We ran LAK on r²SCAN geometries on an O atom (bonded to 2 In and 1 Zn; 2.13 Å from the defect) at interstitial H (charge +1; as a hydroxyl; nearest metals Zn at 2.2 Å, Ga at 2.4 Å, In at 2.7 Å, Ga at 2.8 Å and In at 2.9 Å) in non-crystalline InGaZnO₄ (remark: such values missed their lab check; a learned potential made the glass) and found that its ¹⁷O quadrupolar coupling constant C_Q is 4.55 MHz.